DFT results

When rhombohedral Mn1 Pt2 Sn4 [R$\bar{3}$m] is calculated with PET-OMat-S (machine-learned potential) (remark: without LO-TO splitting), the highest optical phonon frequency at Γ is 226 cm⁻¹.
We ran PBEsol+DMFT on Mn substituting for Ag (site 1 of 2) in BeAg2SiSe4 [I-4] (25% Mn) and found that its largest long-lived d-shell local moment in the paramagnetic state is 3.913 μB and its max. d-shell μ$_{inst}$ is 3.958 μB.
When HfNb2Mo8 [C2/m] is calculated with PBEsol, the Debye temperature from elastic wave velocities is 404.9 K.
We ran r2SCAN on orthorhombic As2 Cs1 Li4 Rb1 [Pmm2] and found that its unit-cell parameter a is 4.471 Å, its b-axis lattice constant is 7.022 Å and its c lattice constant is 6.625 Å.
When tetragonal Cr1 Mo8 [I4/mmm] is calculated with PET-OMat-S (machine-learned potential), the arithmetic mean of the Voigt and Reuss shear moduli is 108.0 GPa, the E$_{Hill}$ is 282.1 GPa, the C$_{11}$ is 426.4 GPa, the C$_{12}$ is 152.2 GPa, the C$_{13}$ is 150.5 GPa and the C$_{33}$ is 427.4 GPa.
We ran vdW-DF2 on a N dopant on a C site (NC) in rhombohedral C1 Sb1 Ti2 [R$\bar{3}$m] (1 in 7) (remark: doubtful: it includes the strain energy of another functional's geometry) and found that its substitution energy is -1.5 eV.
When the (100) surface of Cd2SeTe [Pmn21] (4.5 Å film) is calculated with HSE06@PBE, the conduction band minimum below the vacuum level is 3.4 eV.
We ran PBEsol on a Mg dopant on a Mn site (MgMn) in rhombohedral Al1 Co4 Ge1 Mn2 [R$\bar{3}$m] (1 in 8) and found that its density of states within about 0.4 eV of the Fermi energy is 0.537 states/eV per atom, its DOS spin polarization near E$_F$ is 67.36 %, its total magnetization of the cell is 31.04 μB and its maximum site-projected spin moment is 2.777 μB.
When the (100) surface of YAgSi [Pnma] (14.1 Å film) is calculated with HSEsol, the density of states within about 0.2 eV of the Fermi energy is 0.213 states/eV per atom.
We ran r2SCAN+SOC on the neutral H interstitial (H$_\text{i}$) in orthorhombic Hf1 Pd1 Si1 [Pnma] (24-atom cell, from the pure elements) and found that its energy of formation is 0.3 eV.
When a Mn dopant on a Ti site (MnTi) in hexagonal S1 Ti1 [P$\bar{6}$m2] (1 in 18) is calculated with MACE-MPA-0 (machine-learned potential), the substitution energy is 2.0 eV.
When the (101) tetragonal Al1 Fe5 Si4 surface [P4/mmm] (8.1 Å film) is calculated with r2SCAN (remark: doubtful: this method may have relaxed the cell to another structure than the given one), the density of states within about 0.2 eV of the Fermi energy is 0.476 states/eV per atom, the DOS spin polarization near E$_F$ is -32.26 % and the maximum site-projected spin moment is 2.826 μB.
When the (11$\bar{2}$0) trigonal C3 Si2 Ti1 surface [P3m1] (6.3 Å film) is calculated with r2SCAN, the average distance from each atom to its closest neighbor is 1.848 Å, the film thickness (nucleus to nucleus) is 5.017 Å and the shortest interatomic distance is 1.794 Å.
We ran PBEsol on triclinic Al4 Cu4 S4 Se1 Te3 [P1] and found that its effective mass of electrons is 0.16 mₑ.
We ran mTASK on the (110) cubic Bi1 Ir1 Th1 surface [F$\bar{4}$3m] (4.8 Å film) and found that its conduction band minimum below the vacuum level is 2.2 eV.
When Hf2NbB6 [P6/mmm] is calculated with PET-MAD-S 1.6 (machine-learned potential), the C$_{44}$ is 223.0 GPa, the highest zone-center phonon frequency of the computed cell is 747.5 cm⁻¹, the VRH Poisson's ratio is 0.146, the speed of sound (longitudinal, polycrystalline) is 6.938 km s⁻¹, the polycrystalline shear wave velocity is 4.468 km s⁻¹ and the Debye temperature from elastic wave velocities is 685.6 K.